Within HISS, a Ga dangling bond (backed by two As and one O) with added Cl near the interface of Al2O3 on cation-terminated In0.5Ga0.5As(001) (0.4 Å into the In0.5Ga0.5As from interface 1, the upper cation-terminated (001) face of In0.5Ga0.5As against Al2O3) (remark: one site in one model; shallow levels aren't counted; a lower structure may be missing) is found to have a stable charge across the gap of In0.5Ga0.5As of 0.00 e.